Simulation summary

lead bromide iodide [Pnma] by r2SCAN+rVV10 → highest vibration at Γ, without the longitudinal shift 135 cm⁻¹, strongest Raman line between 120 and 400 cm⁻¹ 125 cm⁻¹, scattering efficiency of the strongest Raman line between 120 and 400 cm⁻¹ 834.5 10⁻⁹ per cm and steradian, scattering efficiency of all the Raman lines between 120 and 400 cm⁻¹, longitudinal ones aside 948.6 10⁻⁹ per cm and steradian, share of the strongest Raman line between 120 and 400 cm⁻¹ in the spectrum's area 12 %
α-TeO2 [P41212] by r2SCAN+rVV10 → formation energy -1.12 eV per atom; vs measured: formation enthalpy = -78 kcal/mol (298 K)
Na1 Ta1 Te2 [P63/mmc] by a calculation of effective masses (r2SCAN on HSE06+D3's structure, without spin-orbit coupling) → mean hole mass 0.50 mₑ, density-of-states mass of the electrons 1.48 mₑ, electron mass in the lightest direction 0.32 mₑ, electron mass in the heaviest direction 0.54 mₑ, electrons' distance to the next band at their edge 0.76 eV, density-of-states mass of the holes 1.91 mₑ
Ti2O3(TeO3) [P21] by r2SCAN+D4 → lowest optical vibration at Γ 91 cm⁻¹, highest vibration at Γ, with the longitudinal shift 871 cm⁻¹, least principal static permittivity 17.96
Lu3Sc2Ga3O12 garnet by r2SCAN → electronic permittivity 3.95, lowest optical vibration at Γ 75 cm⁻¹, highest vibration at Γ, with the longitudinal shift 749 cm⁻¹, mean frequency of the polar vibrations 172 cm⁻¹
Ga2 La1 [P6/mmm] by r2SCAN → logarithmic mean energy of the phonons that couple in r2SCAN 8.8 meV, London penetration depth without defects in r2SCAN 67 nm, coherence length without defects in r2SCAN 169 nm, spread of the superconducting gap over the Fermi surface in r2SCAN 45 %, product of λ and the phonons' mean square energy in r2SCAN 87 meV²
Y3Ru6Sn5 [Immm] by r2SCAN → formation energy -0.37 eV per atom
B1 Be2 F2 Li1 O3 [R32] by r2SCAN → electronic permittivity 1.79
La2MgSi2Te2 [P-3m1] by r2SCAN → phonon-limited resistivity at 300 K 40.2 μΩ cm
B1 Sc3 Tl1 [Pm-3m] by r2SCAN → width of the clear window above the lowest plasmon 0.00 eV, width of the hyperbolic range of photon energy 0.00 eV, lightness L* 74, least plasma energy over polarisations 2.84 eV, plasmonic quality −ε1/ε2 at 633 nm 0.00
Ga3 N3 Na4 [P3m1] by r2SCAN → density 3.09 g/cm³, cohesive energy 3.02 eV/atom, states at Fermi level 0.167 per eV per atom
Li2 P2 Th1 [P-3m1] by r2SCAN+rVV10 → magnetic moment 0.00 μB per atom